* AlN(10-10) surface with one NH2 bonded to each topmost Al atom and one H to each topmost N atom, reaction NH2* + aniline → NHPh* + NH3 (surface group's replacement), periodic cell with a 0.93 nm² cross section: r²SCAN+rVV10 (remark: not checked against measurements) adsorption energy before reaction (negative if bound) -0.65 eV, reaction energy (from the separated reactants to the separated products) -0.22 eV, reaction energy (from the separated reactants to the separated products, at the best site found) -0.31 eV, reaction energy (from the separated reactants to the adsorbed products, before desorption) 0.84 eV
* β-Si3N4(0001) with 6.0 NH2 and 6.0 NH per nm², reaction N-H* + AlMe2(OiPr) → N-AlMe(OiPr)* + CH4 (first ligand exchange), 1.50 nm² cell: r²SCAN+rVV10 (remark: not checked against measurements) adsorption energy before reaction (negative if bound) -1.84 eV, reaction energy (from the separated reactants to the separated products) -1.48 eV, reaction energy (from the separated reactants to the separated products, at the best site found) -2.33 eV, reaction energy (from the separated reactants to the adsorbed products, before desorption) -1.67 eV, desorption energy of the gaseous product 0.19 eV
* α-cristobalite SiO2(101) with a single-silanol density of 4.9 nm⁻², reaction O-H* + SiH2I2 → O-SiHI2* + H2 (first ligand exchange), periodic cell with a 1.63 nm² cross section: RPBE//r²SCAN+rVV10 (remark: not checked against measurements) adsorption energy before reaction (negative if bound) 0.27 eV, reaction energy (from the separated reactants to the separated products) -0.65 eV, reaction energy (from the separated reactants to the adsorbed products, before desorption) -0.64 eV, desorption energy of the gaseous product -0.01 eV
* clean (100) surface of MgO, ligand transfer O* + CCl4 → O-CCl3* + Cl*, which hands Cl to a top Mg atom (originally bonded to 5 O), lateral cell area of 1.41 nm²: RPBE//r²SCAN+rVV10 (remark: not checked against measurements) adsorption energy before reaction (negative if bound) 0.28 eV
* F-terminated Si(100)-(2×1) (one F per dimer atom), etch step (*Ge)(*Si)(*SiF)SiF + HF(g) → (*Si)(*SiF)SiF2 + *GeH (HF breaking the Si-Ge back bond; Ge in place of one of the site's Si neighbours), periodic slab with a lateral area of 1.18 nm²: HSE06-D3(BJ)//r²SCAN+rVV10 (remark: not checked against measurements) adsorption energy before reaction (negative if bound) -0.30 eV, reaction energy (from the separated reactants to the product) -0.41 eV
* otherwise H-covered Si(001)-2×1, reaction SiHCl3(g) → SiCl3* + H* (dissociative adsorption) at the two atoms of one dimer (bare Ge and bare Ge), 2.36 nm² cell: r²SCAN+rVV10 (remark: not checked against measurements) adsorption energy before reaction (negative if bound) -0.35 eV, reaction energy (from the separated reactants to the product) -2.00 eV
* SnF4(001), ligand transfer F* + SiCl4 → Cl* + SiFCl3, which hands Cl to a top Sn atom (originally bonded to 6 F), 1.65 nm² cell: rev-vdW-DF2//r²SCAN+rVV10 (remark: not checked against measurements) adsorption energy before reaction (negative if bound) -0.23 eV, reaction energy (from the separated reactants to the separated products) -0.81 eV, reaction energy (from the separated reactants to the adsorbed products, before desorption) -1.11 eV, desorption energy of the gaseous product 0.30 eV
* H-covered Si(001)-2×1, with one C atom just under the site, reaction GeH4(g) + H* → GeH3* + H2(g) (exchange with a surface group; the molecule's Ge atom gives one of its own H atoms to the leaving group, and takes the surface's) at a surface Si atom, 2.36 nm² cell: rev-vdW-DF2//r²SCAN+rVV10 (remark: not checked against measurements) adsorption energy before reaction (negative if bound) -0.20 eV, reaction energy (from the separated reactants to the separated products) -0.29 eV, reaction energy (from the separated reactants to the adsorbed products, before desorption) -0.34 eV, desorption energy of the gaseous product 0.04 eV
* Ge(001)-(2×1)-H surface, reaction GaCl3(g) + H* → GaCl2* + HCl(g) (exchange with a surface group; the two bonds swap partners) at a surface Ge atom, 2.56 nm² slab cell: HSE06-D3(BJ)//r²SCAN+rVV10 (remark: not checked against measurements) adsorption energy before reaction (negative if bound) -0.97 eV, reaction energy (from the separated reactants to the separated products) -0.19 eV, reaction energy (from the separated reactants to the adsorbed products, before desorption) -0.61 eV, desorption energy of the gaseous product 0.42 eV
* hydroxylated HfO2 (monoclinic) (-111), 2.3 terminal + 2.3 bridging OH/nm^2, reaction O-H* + SiH2(NEt2)2 → O-SiH2(NEt2)* + HNEt2 (first ligand exchange), 1.31 nm² slab cell: r²SCAN+rVV10 (remark: not checked against measurements; the reference surface relaxed to a lower form) adsorption energy before reaction (negative if bound) -1.31 eV, reaction energy (from the separated reactants to the separated products) -0.26 eV, reaction energy (from the separated reactants to the separated products, at the best site found) -1.56 eV
* amorphous Si2N2O with 1.7 NH2, 3.4 OH and 3.4 NH per nm², etch step (*NH)2(*O)SiF + H2O(g) → (*NH)(*O)SiF(OH) + *NH2 (H2O breaking the Si-N back bond), at the Si that starts bonded to F at 1.59, O at 1.64, N at 1.69 and N at 1.71 Å, whose 1.71 Å bond breaks, 1.18 nm² cell: rev-vdW-DF2//r²SCAN+rVV10 (remark: not checked against measurements; one patch of a glass that a learned potential made; one site of one small amorphous model; the surface is metastable, as it has a lower form) adsorption energy before reaction (negative if bound) -0.50 eV
* OH-terminated α-Al2O3(0001) with a bridging-OH coverage of 15.3 per nm², reaction O-H* + ZrCl4 → O-ZrCl3* + HCl (first ligand exchange), 1.37 nm² slab cell: rev-vdW-DF2//r²SCAN+rVV10 (remark: not checked against measurements) adsorption energy before reaction (negative if bound) -2.40 eV, reaction energy (from the separated reactants to the separated products, at the best site found) -1.64 eV
* clean amorphous InGaZnO4 surface, etch step CHF3(g) → CHF2 (on 1 O) + F (on 1 Ga) (CHF3 breaking its C-F bond), lateral cell area of 1.16 nm²: HSE06-D3(BJ)//r²SCAN+rVV10 (remark: not checked against measurements; one patch of a glass that a learned potential made) adsorption energy before reaction (negative if bound) -0.62 eV, reaction energy (from the separated reactants to the product) -1.86 eV
* clean Si(001)-2×1 with one Sb atom just underneath the site, reaction Si2H6(g) → Si2H5* + H* (dissociative adsorption) at the two atoms of one dimer (bare Si and bare Si), 2.36 nm² slab cell: RPBE//r²SCAN+rVV10 (remark: not checked against measurements; its electronic state is in doubt) adsorption energy before reaction (negative if bound) 0.17 eV
* HfF4(100) surface, ligand transfer F* + BCl3 → Cl* + BFCl2, which hands Cl to a top Hf atom (originally bonded to 6 F), lateral cell area of 1.52 nm²: rev-vdW-DF2//r²SCAN+rVV10 (remark: not checked against measurements) adsorption energy before reaction (negative if bound) -0.37 eV, reaction energy (from the separated reactants to the separated products) -0.30 eV, reaction energy (from the separated reactants to the adsorbed products, before desorption) -0.34 eV, desorption energy of the gaseous product 0.04 eV
* hydrogen-covered GaN(0001), reaction GaCl3(g) + H* → GaCl2* + HCl(g) (exchange with a surface group; the molecule's Cl atom bonds to the surface group's H atom, and the rest of the molecule stays on the surface) at a surface Ga atom, three-quarters of the surface atoms H-terminated, A = 1.05 nm² per cell: HSE06-D3(BJ)//r²SCAN+rVV10 (remark: not checked against measurements) adsorption energy before reaction (negative if bound) -1.83 eV, reaction energy (from the separated reactants to the separated products) -1.17 eV, reaction energy (from the separated reactants to the adsorbed products, before desorption) -1.43 eV, desorption energy of the gaseous product 0.26 eV